Relaxed structures from a DFT study of interstitial H at the Al core of the 30° Shockley partial in AlAs (F-43m)

They can include metastable forms and reference structures, such as a clean host or a free molecule. Learned potentials proposed many of the starting structures, and made any amorphous part.

The defect in the perfect supercell (Al288As288H, charge -1), relaxed in r2SCAN:
577
Lattice="20.8685 -19.675 0 20.8685 19.675 0 0 0 16.0646" pbc="T T T"
As 20.869 -17.219 0.004
Al 23.187 -16.398 0.004
As 16.234 -13.937 0.003
As 23.187 -13.94 0.005
Al 18.553 -13.118 0.004
Al 25.506 -13.118 0.006
As 11.596 -10.657 0.003
As 18.555 -10.658 0.004
As 25.505 -10.661 0.006
Al 13.915 -9.839 0.004
Al 20.876 -9.838 0.003
Al 27.827 -9.84 0.007
As 13.916 -7.38 0.004
As 20.881 -7.379 0.002
As 27.79 -7.382 0.018
Al 9.277 -6.56 0.003
Al 16.236 -6.561 0.004
As 9.277 -4.101 0.004
As 16.235 -4.102 0.004
As 23.19 -4.102 0.006
As 30.142 -4.11 0.011
As 37.101 -4.111 0.004
Al 4.636 -3.281 0.003
Al 11.596 -3.282 0.004
Al 18.555 -3.282 0.004
Al 25.512 -3.287 0.004
Al 32.459 -3.272 0.02
As 4.638 -0.822 0.003
As 11.596 -0.823 0.005
As 18.553 -0.823 0.004
As 25.51 -0.824 0.006
As 32.456 -0.81 0.007
As 39.417 -0.824 0.002
Al 6.956 -0.002 0.004
Al 13.916 -0.004 0.004
Al 20.873 -0.003 0.004
Al 27.828 0.004 0.008
Al 34.779 -0.004 0.001
As 6.957 2.455 0.005
As 13.915 2.453 0.004
As 20.871 2.457 0.003
As 27.825 2.464 0.006
As 34.782 2.459 0.003
Al 9.277 3.277 0.006
Al 16.233 3.278 0.004
Al 23.19 3.277 0.003
Al 30.145 3.279 0.003
Al 37.1 3.277 0.003
As 9.277 5.732 0.005
As 16.233 5.735 0.002
As 23.189 5.737 0.001
As 30.145 5.74 0.003
Al 11.603 6.543 0.016
Al 18.549 6.56 0.001
Al 25.507 6.558 0.002
Al 32.464 6.558 0.003
As 11.613 8.988 0.026
As 18.547 9.017 -0.002
As 25.507 9.017 0.001
Al 20.864 9.836 0
Al 27.825 9.837 0.002
As 20.868 12.295 0
As 27.826 12.296 0.002
Al 23.184 13.115 0.001
As 23.186 15.574 0.002
Al 18.543 16.388 0.003
Al 20.865 19.671 0.003
Al 30.103 -6.577 0.077
Al 33.645 -6.579 1.928
Al 19.709 -16.399 2.012
As 19.71 -13.939 2.013
As 26.668 -13.939 2.013
Al 15.074 -13.119 2.011
Al 22.029 -13.119 2.013
As 15.075 -10.659 2.012
As 22.029 -10.66 2.014
As 28.986 -10.661 2.016
Al 10.436 -9.839 2.011
Al 17.395 -9.84 2.012
Al 24.349 -9.841 2.014
As 10.437 -7.379 2.011
As 17.397 -7.38 2.011
As 24.336 -7.382 2.021
As 31.314 -7.383 2.045
Al 12.757 -6.561 2.012
Al 19.718 -6.562 2.01
Al 26.652 -6.563 2.023
As 5.798 -4.1 2.011
As 12.756 -4.102 2.012
As 19.713 -4.102 2.013
As 26.665 -4.101 2.018
As 33.62 -4.11 2.014
Al 8.116 -3.281 2.012
Al 15.076 -3.283 2.012
Al 22.033 -3.283 2.014
Al 28.987 -3.285 2.015
Al 35.934 -3.286 2.004
As 1.159 -0.823 2.011
As 8.117 -0.823 2.012
As 15.076 -0.825 2.012
As 22.031 -0.823 2.013
As 28.984 -0.821 2.016
As 35.939 -0.823 2.01
Al 3.477 -0.002 2.011
Al 10.436 -0.003 2.013
Al 17.394 -0.003 2.012
Al 24.351 -0.004 2.012
Al 31.302 0.003 2.014
Al 38.256 -0.005 2.009
As 3.479 2.457 2.012
As 10.437 2.454 2.013
As 17.394 2.456 2.011
As 24.349 2.457 2.012
As 31.302 2.464 2.014
As 38.259 2.456 2.011
Al 5.798 3.278 2.013
Al 12.759 3.271 2.016
Al 19.712 3.278 2.01
Al 26.667 3.28 2.014
Al 33.622 3.277 2.011
As 12.761 5.724 2.02
As 19.711 5.736 2.008
As 26.666 5.74 2.011
As 33.623 5.738 2.011
Al 8.12 6.557 2.013
Al 15.07 6.573 2.002
Al 22.028 6.557 2.009
Al 28.985 6.558 2.011
As 15.061 9.032 1.985
As 22.028 9.016 2.007
As 28.985 9.018 2.011
Al 10.438 9.834 2.014
Al 17.38 9.842 2.004
Al 24.345 9.837 2.009
As 17.372 12.299 1.985
As 24.348 12.296 2.008
Al 19.691 13.112 2
Al 26.665 13.116 2.01
As 19.709 15.573 2.01
Al 22.025 16.392 2.01
As 20.869 -17.218 4.02
Al 23.188 -16.397 4.02
As 16.232 -13.939 4.02
As 23.19 -13.938 4.021
Al 18.551 -13.12 4.021
Al 25.51 -13.117 4.022
As 11.596 -10.658 4.019
As 18.552 -10.66 4.021
As 25.509 -10.659 4.023
Al 13.916 -9.84 4.02
Al 20.872 -9.84 4.023
Al 27.83 -9.837 4.024
As 13.917 -7.38 4.02
As 20.866 -7.381 4.024
As 27.826 -7.378 4.027
Al 9.277 -6.559 4.019
Al 16.238 -6.562 4.021
Al 23.185 -6.561 4.028
Al 30.151 -6.564 4.036
As 9.277 -4.101 4.02
As 16.235 -4.103 4.021
As 23.189 -4.101 4.024
As 30.143 -4.102 4.027
As 37.097 -4.104 4.015
Al 4.637 -3.281 4.019
Al 11.596 -3.282 4.021
Al 18.554 -3.283 4.021
Al 25.511 -3.283 4.025
Al 32.465 -3.289 4.019
As 4.638 -0.821 4.02
As 11.597 -0.823 4.021
As 18.553 -0.824 4.02
As 25.507 -0.821 4.023
As 32.461 -0.824 4.019
As 39.417 -0.823 4.018
Al 6.957 -0.001 4.02
Al 13.917 -0.006 4.021
Al 20.873 -0.003 4.021
Al 27.828 -0.004 4.023
Al 34.779 -0.006 4.018
As 13.918 2.45 4.022
As 6.958 2.457 4.021
As 20.871 2.457 4.019
As 27.825 2.458 4.021
As 34.781 2.456 4.019
Al 9.278 3.278 4.021
Al 16.234 3.282 4.016
Al 23.189 3.277 4.019
Al 30.144 3.28 4.021
Al 37.099 3.275 4.019
As 9.278 5.736 4.022
As 16.231 5.741 4.01
As 23.189 5.737 4.017
As 30.144 5.74 4.02
Al 11.598 6.557 4.022
Al 18.55 6.559 4.015
Al 25.506 6.559 4.019
Al 32.464 6.557 4.02
As 11.599 9.013 4.023
As 18.549 9.017 4.01
As 25.506 9.018 4.017
Al 13.918 9.842 4.005
Al 20.865 9.837 4.014
Al 27.825 9.838 4.018
As 13.907 12.299 3.979
As 20.864 12.296 4.008
As 27.826 12.297 4.018
Al 16.225 13.108 4.004
Al 23.183 13.115 4.014
As 23.188 15.574 4.018
Al 18.544 16.39 4.017
Al 20.866 19.672 4.019
Al 19.709 -16.398 6.028
As 19.712 -13.939 6.028
As 26.669 -13.937 6.03
Al 15.073 -13.119 6.028
Al 22.031 -13.118 6.029
As 15.075 -10.659 6.029
As 22.032 -10.659 6.03
As 28.989 -10.659 6.031
Al 10.436 -9.838 6.027
Al 17.394 -9.84 6.03
Al 24.353 -9.839 6.033
As 10.437 -7.379 6.027
As 17.395 -7.381 6.031
As 24.348 -7.38 6.033
As 31.309 -7.382 6.035
Al 12.756 -6.561 6.028
Al 19.715 -6.561 6.035
Al 26.67 -6.563 6.039
Al 33.631 -6.566 6.003
As 5.798 -4.1 6.027
As 12.756 -4.102 6.029
As 19.712 -4.102 6.03
As 26.668 -4.102 6.033
As 33.621 -4.104 6.028
Al 8.116 -3.28 6.028
Al 15.076 -3.283 6.029
Al 22.032 -3.283 6.032
Al 28.99 -3.285 6.038
Al 35.939 -3.287 6.025
As 1.16 -0.821 6.027
As 8.117 -0.822 6.028
As 15.076 -0.825 6.03
As 22.03 -0.822 6.03
As 28.985 -0.822 6.031
As 35.939 -0.824 6.027
Al 3.478 -0.001 6.028
Al 10.437 -0.002 6.029
Al 17.395 -0.002 6.027
Al 24.35 -0.003 6.031
Al 31.305 -0.005 6.029
Al 38.257 -0.005 6.027
As 3.48 2.458 6.028
As 10.437 2.456 6.029
As 17.393 2.457 6.024
As 24.348 2.458 6.028
As 31.303 2.458 6.027
As 38.26 2.457 6.027
Al 5.799 3.28 6.029
Al 12.757 3.274 6.028
Al 19.712 3.278 6.026
Al 26.666 3.28 6.027
Al 33.622 3.276 6.028
As 12.759 5.729 6.027
As 19.71 5.737 6.024
As 26.666 5.74 6.026
As 33.623 5.737 6.028
Al 8.121 6.559 6.03
Al 15.075 6.559 6.021
Al 22.028 6.558 6.025
Al 28.984 6.56 6.027
As 15.074 9.016 6.016
As 22.027 9.017 6.023
As 28.985 9.019 6.026
Al 10.442 9.835 6.032
Al 17.39 9.836 6.02
Al 24.345 9.837 6.025
As 17.395 12.295 6.013
As 24.346 12.297 6.023
Al 19.709 13.113 6.019
Al 26.664 13.116 6.025
As 19.709 15.574 6.025
Al 22.026 16.394 6.026
As 20.87 -17.217 8.036
Al 23.189 -16.396 8.037
As 16.234 -13.938 8.036
As 23.191 -13.937 8.037
Al 18.553 -13.118 8.037
Al 25.511 -13.114 8.039
As 11.596 -10.657 8.035
As 18.555 -10.658 8.037
As 25.512 -10.657 8.041
Al 13.915 -9.839 8.036
Al 20.876 -9.838 8.04
Al 27.836 -9.835 8.044
As 13.915 -7.38 8.037
As 20.881 -7.379 8.042
As 27.821 -7.378 8.047
Al 9.276 -6.56 8.035
Al 16.235 -6.561 8.038
Al 30.141 -6.569 8.038
As 9.277 -4.101 8.036
As 16.235 -4.102 8.038
As 23.19 -4.102 8.039
As 30.145 -4.105 8.046
As 37.1 -4.103 8.034
Al 4.636 -3.28 8.035
Al 11.596 -3.282 8.036
Al 18.555 -3.281 8.039
Al 25.512 -3.287 8.044
Al 32.468 -3.288 8.044
As 4.638 -0.821 8.036
As 11.596 -0.823 8.037
As 18.553 -0.822 8.037
As 25.509 -0.823 8.038
As 32.462 -0.823 8.036
As 39.419 -0.822 8.035
Al -0.001 -0.002 8.035
Al 6.957 0 8.036
Al 13.916 -0.004 8.037
Al 20.873 -0.002 8.038
Al 27.827 0.002 8.037
Al 34.78 -0.006 8.037
As 6.958 2.458 8.037
As 13.916 2.454 8.037
As 20.871 2.458 8.035
As 27.825 2.463 8.034
As 34.782 2.457 8.036
Al 9.277 3.28 8.037
Al 16.235 3.276 8.033
Al 23.189 3.278 8.036
Al 30.144 3.281 8.034
Al 37.1 3.276 8.036
As 9.278 5.737 8.039
As 16.234 5.732 8.029
As 23.188 5.738 8.034
As 30.144 5.741 8.034
Al 11.601 6.551 8.034
Al 18.551 6.557 8.032
Al 25.506 6.558 8.035
Al 32.464 6.558 8.035
As 11.604 9.003 8.034
As 18.55 9.016 8.03
As 25.506 9.018 8.034
Al 13.918 9.844 8.025
Al 20.867 9.836 8.031
Al 27.824 9.837 8.035
As 13.921 12.3 8.01
As 20.871 12.295 8.028
As 27.825 12.297 8.034
Al 16.232 13.11 8.022
Al 23.187 13.115 8.032
As 23.187 15.575 8.034
Al 18.547 16.391 8.034
Al 23.206 -6.562 8.051
Al 19.711 -16.397 10.044
As 19.714 -13.937 10.045
As 26.667 -13.939 10.046
Al 15.075 -13.117 10.044
Al 22.034 -13.115 10.046
As 15.075 -10.657 10.044
As 22.037 -10.656 10.047
Al 10.436 -9.838 10.043
Al 17.395 -9.839 10.045
As 10.436 -7.379 10.043
As 17.396 -7.379 10.046
As 31.323 -7.421 9.994
Al 12.755 -6.56 10.044
Al 19.718 -6.561 10.047
Al 33.622 -6.575 10.04
As 5.797 -4.1 10.043
As 12.755 -4.101 10.045
As 19.714 -4.101 10.046
As 26.665 -4.11 10.047
As 33.621 -4.105 10.047
Al 8.116 -3.281 10.044
Al 15.075 -3.282 10.045
Al 22.036 -3.283 10.049
Al 28.976 -3.275 10.048
Al 35.931 -3.287 10.043
As 1.16 -0.821 10.043
As 8.117 -0.823 10.044
As 15.075 -0.824 10.045
As 22.032 -0.822 10.046
As 28.986 -0.812 10.041
As 35.941 -0.823 10.044
Al 3.478 -0.001 10.044
Al 10.436 -0.003 10.044
Al 17.394 -0.002 10.045
Al 24.353 -0.003 10.046
Al 31.307 0.004 10.046
Al 38.257 -0.004 10.043
As 3.479 2.458 10.045
As 10.436 2.455 10.045
As 17.393 2.457 10.043
As 24.349 2.458 10.044
As 31.303 2.465 10.04
As 38.261 2.458 10.044
Al 5.798 3.279 10.046
Al 12.756 3.276 10.045
Al 19.711 3.278 10.043
Al 26.668 3.278 10.045
Al 33.623 3.279 10.043
As 12.755 5.731 10.046
As 19.71 5.737 10.042
As 26.666 5.739 10.043
As 33.624 5.74 10.043
Al 8.117 6.561 10.049
Al 15.075 6.552 10.037
Al 22.028 6.558 10.042
Al 28.985 6.558 10.043
As 15.073 9.005 10.031
As 22.028 9.017 10.041
As 28.985 9.018 10.043
Al 10.436 9.816 10.04
Al 17.387 9.836 10.039
Al 24.345 9.837 10.042
As 17.397 12.295 10.032
As 24.347 12.296 10.041
Al 19.71 13.113 10.037
Al 26.665 13.115 10.043
As 19.708 15.574 10.043
Al 22.025 16.394 10.043
As 28.982 -10.661 10.054
Al 24.36 -9.832 10.054
As 24.378 -7.374 10.055
Al 26.722 -6.579 10.107
As 32.469 -0.811 12.043
Al 18.548 6.558 12.049
As 18.549 9.016 12.048
As 25.506 9.018 12.05
Al 13.919 9.818 12.047
Al 20.865 9.837 12.048
As 13.953 12.255 12.003
As 20.867 12.296 12.049
Al 16.239 13.105 12.049
Al 23.184 13.114 12.05
As 20.872 -17.215 12.052
Al 23.19 -16.392 12.052
As 16.236 -13.934 12.052
As 23.197 -13.931 12.053
Al 18.555 -13.116 12.052
Al 25.517 -13.101 12.054
As 11.596 -10.657 12.051
As 18.556 -10.657 12.053
As 25.534 -10.641 12.054
Al 13.915 -9.839 12.052
Al 20.876 -9.837 12.053
Al 27.85 -9.761 12.056
As 13.916 -7.379 12.052
As 20.879 -7.378 12.054
As 28.015 -7.313 12.054
Al 9.276 -6.56 12.052
Al 16.236 -6.561 12.053
Al 23.205 -6.565 12.055
Al 30.568 -6.449 12.117
As 9.276 -4.101 12.052
As 16.235 -4.102 12.053
As 23.195 -4.102 12.055
As 37.094 -4.105 12.053
As 30.124 -4.034 12.063
Al 4.636 -3.281 12.051
Al 11.596 -3.281 12.053
Al 18.555 -3.282 12.054
Al 25.519 -3.284 12.056
Al 32.457 -3.288 12.064
As 4.638 -0.823 12.052
As 11.596 -0.823 12.053
As 18.553 -0.822 12.053
As 25.511 -0.822 12.054
As 39.419 -0.822 12.051
Al -0.002 -0.001 12.051
Al 6.957 -0.002 12.052
Al 13.915 -0.003 12.053
Al 20.873 -0.002 12.053
Al 27.831 -0.003 12.055
Al 34.779 0.004 12.05
As 6.957 2.455 12.053
As 13.915 2.454 12.053
As 20.871 2.457 12.052
As 27.827 2.46 12.052
As 34.786 2.465 12.051
Al 9.277 3.276 12.053
Al 16.233 3.279 12.052
Al 23.19 3.277 12.052
Al 30.146 3.279 12.051
Al 37.103 3.281 12.051
As 9.276 5.731 12.054
As 16.231 5.736 12.051
As 23.188 5.737 12.05
As 30.145 5.74 12.051
Al 11.595 6.557 12.055
Al 25.507 6.558 12.051
Al 32.464 6.558 12.051
As 11.591 9.011 12.062
Al 27.825 9.837 12.051
As 27.826 12.296 12.051
As 23.187 15.574 12.051
Al 18.541 16.39 12.051
H 32.342 -5.907 12.265
Al 33.359 -6.448 13.722
Al 26.725 -6.578 14.006
Al 19.712 -16.395 14.06
As 19.715 -13.935 14.06
As 26.657 -13.95 14.062
Al 15.075 -13.117 14.06
Al 22.034 -13.114 14.06
As 15.075 -10.657 14.06
As 22.037 -10.655 14.06
As 28.958 -10.686 14.059
Al 10.436 -9.838 14.059
Al 17.395 -9.839 14.06
Al 24.36 -9.832 14.055
As 10.437 -7.379 14.06
As 17.396 -7.38 14.061
As 24.38 -7.374 14.055
Al 12.756 -6.56 14.06
Al 19.718 -6.561 14.061
As 5.797 -4.101 14.059
As 12.756 -4.101 14.061
As 19.714 -4.101 14.061
As 26.666 -4.109 14.066
As 33.626 -4.034 14.083
Al 8.116 -3.281 14.06
Al 15.075 -3.282 14.061
Al 22.036 -3.283 14.06
Al 28.976 -3.271 14.074
Al 35.945 -3.276 14.069
As 1.158 -0.824 14.059
As 8.117 -0.823 14.061
As 15.075 -0.824 14.061
As 22.032 -0.822 14.061
As 28.986 -0.81 14.069
As 35.945 -0.813 14.057
Al 3.475 -0.005 14.06
Al 10.436 -0.002 14.061
Al 17.394 -0.002 14.061
Al 24.353 -0.004 14.062
Al 31.31 -0.001 14.051
Al 38.259 0.002 14.059
As 3.475 2.453 14.06
As 10.436 2.455 14.062
As 17.393 2.457 14.06
As 24.349 2.458 14.06
As 31.304 2.462 14.06
As 38.263 2.462 14.059
Al 5.793 3.271 14.061
Al 12.756 3.276 14.061
Al 19.711 3.278 14.059
Al 26.668 3.278 14.06
Al 33.623 3.279 14.059
As 12.755 5.73 14.062
As 19.71 5.737 14.057
As 26.667 5.739 14.059
As 33.624 5.74 14.06
Al 8.105 6.543 14.062
Al 15.072 6.561 14.062
Al 22.028 6.557 14.058
Al 28.985 6.558 14.059
As 15.068 9.014 14.064
As 22.027 9.017 14.057
As 28.985 9.018 14.059
Al 10.415 9.759 14.099
Al 17.382 9.839 14.054
Al 24.345 9.836 14.058
As 17.388 12.296 14.064
As 24.347 12.296 14.058
Al 19.701 13.112 14.059
Al 26.665 13.115 14.059
As 19.707 15.573 14.058
Al 22.023 16.392 14.058
As 31.217 -7.507 14.215
As 13.821 12.361 15.898
Al 13.902 9.914 16.047
Al 16.153 13.095 16.048
Al 23.207 -6.562 16.06
